First-principles data

thallium(I) fluoride (TlF) (I4/m, tetragonal) was studied in DFT-HSE06, where its theoretical VBM–CBM gap equals 3.71 eV. Within r²SCANh, LiMg<sub>2</sub>AlS<sub>4</sub> (lithium magnesium aluminum sulfide) (Pmn2<sub>1</sub>, orthorhombic) is found to have an E<sub>f</sub> of -1.59 eV/atom. NaZr<sub>2</sub>VF<sub>11</sub> (sodium zirconium vanadium fluoride) (C2/m, monoclinic) was studied in DFT-r2SCAN, where its E<sub>f</sub> equals -3.74 eV/atom. Within r²SCAN+U, Co8O9 (P-31m) is found to have a site magnetic moment (max.) of 2.53 μ_B, a volume magnetization μ<sub>0M</sub> of 0.00 T and an energy of the lowest non-ferromagnetic order relative to the ferromagnetic state of -51 meV per magnetic atom. Ag<sub>2</sub>VO<sub>4</sub> (silver vanadium oxide) (C2/m, monoclinic) was studied in DFT-r2SCAN, where its ρ equals 5.96 g/cc, its formation energy ΔE<sub>cp</sub> relative to the most competing phases equals 43 meV/atom and its cohesive energy (E<sub>coh</sub>) equals 4.45 eV/atom. Within r²SCAN+U, Ni<sub>9</sub>Al<sub>2</sub>O<sub>12</sub> (nickel aluminum oxide) (C2/m, monoclinic) is found to have a bulk modulus of 198 GPa. Within DFT-PBE, Li<sub>2</sub>NiZrO<sub>4</sub> (lithium nickel zirconium oxide) (P4/mmm, tetragonal) is found to have a volume of 9.5 Å^3/atom. Within DFT-r2SCAN, MgB<sub>4</sub>C<sub>2</sub>N<sub>2</sub> (P2<sub>1</sub>2<sub>1</sub>2, orthorhombic) is found to have a ρ of 2.27 g/cc, a formation energy ΔE<sub>cp</sub> relative to the most competing phases of 50 meV/atom and a cohesive energy (E<sub>coh</sub>) of 6.39 eV/atom.